DFT results

IrCl(CO) → IrCl + CO (gas phase) by ωB97M-V//ωB97X-D3(BJ) (remark: not checked against measurements) → 0 K bond dissociation energy 2.38 eV
the gas-phase dissociation ZnCl2(CO) → ZnCl2 + CO by ωB97M-V//ωB97X-D3(BJ) (remark: not checked against measurements) → 0 K bond dissociation energy 0.14 eV
MoH(CO)2 → MoH(CO) + CO (gas phase) by CCSD(T)//ωB97X-D3(BJ) (remark: not checked against measurements; some of this molecule's thresholds have a large triples correction) → 0 K bond dissociation energy 1.70 eV
gas-phase dissociation (SiMeCl2)2 → CH3SiCl2SiCl2 + CH3, parent molecule: 1,1,2,2-tetrachloro-1,2-dimethyldisilane by CCSD(T)//ωB97X-D3(BJ) (remark: not checked against measurements) → 0 K bond dissociation energy 3.85 eV
the gas-phase dissociation WCl3 → WCl2 + Cl by r2SCAN-D4//ωB97X-D3(BJ) (remark: not checked against measurements; a ground state's spin is unsure) → 0 K bond dissociation energy 4.52 eV
cleavage of the CuI–I bond in gas-phase CuI2 by PBE0-D3(BJ)//ωB97X-D3(BJ) (remark: not checked against measurements; the double hybrid and the other functionals disagree) → 0 K bond dissociation energy 1.91 eV
cleavage of the Al(SiH3)–H bond in gas-phase AlH(SiH3) by CCSD(T)//ωB97X-D3(BJ) (remark: not checked against measurements) → 0 K bond dissociation energy 2.13 eV
gas-phase dissociation BBr3(NCMe) → BBr3 + MeCN, NCMe: acetonitrile by r2SCAN-D4//ωB97X-D3(BJ) (remark: not checked against measurements) → 0 K bond dissociation energy 0.49 eV
cleavage of the SiF2–I bond in gas-phase SiF2I by CCSD(T)//ωB97X-D3(BJ) (remark: not checked against measurements) → 0 K bond dissociation energy 1.06 eV
gas-phase dissociation SnMe3(SiH3) → SnMe3 + SiH3 by r2SCAN-D4//ωB97X-D3(BJ) (remark: not checked against measurements) → 0 K bond dissociation energy 2.66 eV
gas-phase dissociation RhCp(C2Me2) → Rh(C2Me2) + Cp, C2Me2: 2-butyne by PBE0-D3(BJ)//ωB97X-D3(BJ) (remark: not checked against measurements) → 0 K bond dissociation energy 3.72 eV
the gas-phase dissociation MnBr3 → MnBr2 + Br by B2GP-PLYP-D3(BJ)//ωB97X-D3(BJ) (remark: not checked against measurements) → 0 K bond dissociation energy 0.95 eV
cleavage of the InF2(C2H4)–F bond in gas-phase InF3(C2H4) by B2GP-PLYP-D3(BJ)//ωB97X-D3(BJ) (remark: not checked against measurements) → 0 K bond dissociation energy 4.63 eV
cleavage of the ZrI2–I bond in gas-phase ZrI3 by B2GP-PLYP-D3(BJ)//ωB97X-D3(BJ) (remark: not checked against measurements) → 0 K bond dissociation energy 3.87 eV
SeO2(OH)2 → SeO2(OH) + OH (gas phase) by r2SCAN-D4//ωB97X-D3(BJ) (remark: not checked against measurements) → 0 K bond dissociation energy 2.56 eV
the gas-phase dissociation MnMe → Mn + CH3 by PBE0-D3(BJ)//ωB97X-D3(BJ) (remark: not checked against measurements; a ground state's spin is unsure) → 0 K bond dissociation energy 1.54 eV
GeCl3(NSi2H6) → GeCl3 + NSi2H6 (gas phase) by ωB97M-V//ωB97X-D3(BJ) (remark: not checked against measurements) → 0 K bond dissociation energy 3.81 eV
MoH(CO) → MoH + CO (gas phase) by PBE0-D3(BJ)//ωB97X-D3(BJ) (remark: not checked against measurements) → 0 K bond dissociation energy 0.99 eV
cleavage of the ZrBr3–Br bond in gas-phase ZrBr4 by ωB97M-V//ωB97X-D3(BJ) (remark: not checked against measurements) → 0 K bond dissociation energy 4.06 eV
cleavage of the AsF2–O bond in gas-phase AsOF2 by ωB97M-V//ωB97X-D3(BJ) (remark: not checked against measurements) → 0 K bond dissociation energy 3.32 eV
gas-phase dissociation SiBr(OMe)2 → Si(OMe)2 + Br by B2GP-PLYP-D3(BJ)//ωB97X-D3(BJ) (remark: not checked against measurements) → 0 K bond dissociation energy 2.06 eV
gas-phase dissociation Ta(NEt)F3 → TaF3 + NEt by r2SCAN-D4//ωB97X-D3(BJ) (remark: not checked against measurements) → 0 K bond dissociation energy 5.85 eV
the gas-phase dissociation SnH2(OH2) → SnH2 + H2O by ωB97M-V//ωB97X-D3(BJ) (remark: not checked against measurements) → 0 K bond dissociation energy 0.48 eV
the gas-phase dissociation MoO2Cl(NEt2) → MoO2Cl + NEt2 by r2SCAN-D4//ωB97X-D3(BJ) (remark: not checked against measurements) → 0 K bond dissociation energy 3.63 eV
Mo(CO)(NH3) → Mo(CO) + NH3 (gas phase) by PBE0-D3(BJ)//ωB97X-D3(BJ) (remark: not checked against measurements) → 0 K bond dissociation energy 1.17 eV
the gas-phase dissociation Zn(GeH3)Cl → Zn(GeH3) + Cl by CCSD(T)//ωB97X-D3(BJ) (remark: not checked against measurements) → 0 K bond dissociation energy 4.60 eV
splitting of InH(g) into atomic indium and atomic hydrogen by CCSD(T)//ωB97X-D3(BJ) (remark: not checked against measurements) → 0 K bond dissociation energy 2.46 eV
gas-phase dissociation SiH3(NEt2) → SiH3 + NEt2 by B2GP-PLYP-D3(BJ)//ωB97X-D3(BJ) (remark: not checked against measurements) → 0 K bond dissociation energy 3.75 eV
Sc(SiH3)Cl2 → ScCl2 + SiH3 (gas phase) by CCSD(T)//ωB97X-D3(BJ) (remark: not checked against measurements) → 0 K bond dissociation energy 2.68 eV
cleavage of the V(O)H2–H bond in gas-phase V(O)H3 by CCSD(T)//ωB97X-D3(BJ) (remark: not checked against measurements; some of this molecule's thresholds have a large triples correction) → 0 K bond dissociation energy 2.27 eV
the gas-phase dissociation Sn(NEtMe)4 → Sn(NEtMe)3 + NEtMe by B2GP-PLYP-D3(BJ)//ωB97X-D3(BJ) (remark: not checked against measurements) → 0 K bond dissociation energy 2.43 eV
gas-phase dissociation Mo(CO)2(PMe3) → Mo(CO)2 + PMe3 by B2GP-PLYP-D3(BJ)//ωB97X-D3(BJ) (remark: not checked against measurements; a ground state's spin is unsure) → 0 K bond dissociation energy 2.82 eV